DFT results

According to GGA-PBE, hexagonal Fe₃TlS₃ [P6₃/m] has a volume of 19 Å³ per atom.
At the PET-OMAD-S (machine-learned potential) level, monoclinic YScAlN₃ [C2/m] shows a ΔEf of -1.6 eV per atom.
According to SCAN, cubic LaTl₃ [Pm3̄m] (lattice fixed to that of LaIn₃) (remark: doubtful) has a mean Fermi velocity ⟨vF⟩ of 6.750 10⁵ m/s.
At the GGA-PBE level, cubic CdZnSc₄O₈ [F4̄3m] (remark: doubtful: it includes the strain energy of another functional's geometry) shows a ΔEf of -2.9 eV per atom.
According to MACE-MPA-0 (machine-learned potential), tetragonal Sr₂TiTaO₆ [P4/mmm] (under uniaxial strain of +3% in the [100] direction, other dimensions fixed) has a strain-induced change in total energy of 10.80 meV per atom and a longitudinal stress in uniaxial tension (+) or compression (−) of 8.452 GPa.
According to GGA-PBE, orthorhombic Ti₂NbN₃ [Immm] (+2% (100) biaxial strain, out-of-plane dimension fixed) has a N(E) within ~0.2 eV of EF of 0.459 states/eV per atom, a strain-induced change in total energy of 16.05 meV per atom and a ⟨σ∥⟩ (tension positive) of 12.49 GPa.
At the PET-OMAD-S (machine-learned potential) level, MgCd2ZnS4 [P3m1] shows a K0 of 61 GPa.
According to PW91, VTaO4 [Cmmm] has a calculated E_gap of 0.0 eV.
At the GGA-PBEsol level, NiAs-type ScTe (ε_biax = +1% in the (0001) plane) shows a strain perpendicular to the (0001) plane of -1.134 %.
At the SevenNet-0 (machine-learned potential) level, monoclinic YLuSi₂O₇ [C2] shows a K0 of 142 GPa.
At the LDA level, CuAu-ordered AgInSe₂ (ε_biax = -1.5% in the (110) plane) shows a lowest ω_opt(Γ) (< 0 if imaginary) of 29.11 cm⁻¹.
At the GGA-PBEsol level, Li4Zr2SiGeO10 [P-4m2] shows an electron effective mass m* of 0.94 m₀.
According to HSEsol, tetragonal ordered AlAs₀.₈Sb₀.₂ [I4̄m2] (ε_biax = -0.5% in the (001) plane) has a calculated E_gap of 1.8 eV.
At the rVV10 level, trigonal ordered Al₀.₅In₀.₅As [P3̄m1] (at 3 GPa) shows a volumetric strain of -6.439 %.
At the SevenNet-l3i5 (machine-learned potential) level, orthorhombic Sr₂ZrTiO₆ [Pmna] (remark: without LO-TO splitting) shows a highest Γ-point phonon frequency of 843 cm⁻¹.
At the GGA-PBEsol level, rhombohedral La₂InGaO₆ [R3] shows a calculated lowest direct bandgap of 3.747 eV.